* orthorhombic ordered Ba₀.₅Sr₀.₅Fe₂O₄ (Cmc2₁, no. 36): HSE06 calculated energy gap 4.5 eV
* monoclinic RbAuUSe₂S (C2/m, no. 12): HSE06 calculated energy gap 2.0 eV
* SnGe6Se8 (R-3): HSE06 calculated energy gap 0.9 eV
* triclinic NdMoO₄Br (P1̄, no. 2): HSE06 (remark: 4f levels left out) calculated energy gap 3.1 eV
* monoclinic Ba₂Ag₂TeSe₂ (C2/m, no. 12): HSE06 calculated energy gap 1.7 eV
* monoclinic LiAm(CO₃)₂ (C2/c, no. 15): HSE06 calculated energy gap 3.4 eV
* tetragonal Y₂ScAuN (P4/mmm, no. 123): r2SCAN calculated energy gap 0.0 eV
* orthorhombic ordered Mg₀.₅Zn₂.₅Pt (Immm, no. 71): r2SCAN calculated energy gap 0.0 eV
* monoclinic Rb₃Sc₂InS₆ (C2/m, no. 12): HSE06 calculated energy gap 2.8 eV
* monoclinic CaMo₂O₂(PO₄)₂ (C2/c, no. 15): HSE06 calculated energy gap 1.6 eV
* tetragonal ordered SrAu₂In₀.₅Ga₁.₅ (P4̄m2, no. 115): r2SCAN calculated energy gap 0.0 eV
* orthorhombic Mg₃Ag₃Au₂ (Pmmm, no. 47): r2SCAN calculated energy gap 0.0 eV
* Y2Ni3RhGe4 (P-4m2): r2SCAN calculated energy gap 0.0 eV
* MgIn2S4 (P4122): r2SCAN calculated energy gap 1.6 eV
* tetragonal BaCd₂F₇ (I4/mmm, no. 139): HSE06 calculated energy gap 0.0 eV
* cubic Ni₆Zn₂C (Fm3̄m, no. 225): HSE06 calculated energy gap 0.0 eV